DFT results

formula; system; theory; C_Q(⁷³Ge) [MHz]; net unpaired spin inside the atomic Voronoi polyhedron [electrons]
rutile germanium(IV) oxide; Y_Ge defect, charge +1, spin 1, about C2v symmetry, nucleus: Ge with 6 O at 1.79 to 1.94 Å, 1.94 Å from the atom with the most spin, mean of 2 alike; DD-PBE0 on HSE06 geometries; 29.8; -0.009